Computed values

Tl2MnPdBr6 (space group C2/m) was studied in r2SCAN+U+rVV10, where its effective mass of holes in a direction inclined at 11° to [101] equals 3.6 m₀, its b-axis hole mass mh,b equals 6.2 m₀ and its m* of holes at 29° from the c-axis equals 9.0 m₀.